crystal & space group & functional & net magnetic moment μ [μB/atom] \\
\hline
Cs2CuMnI3Cl3 & Fmm2 & LDA+U & 0.40 \\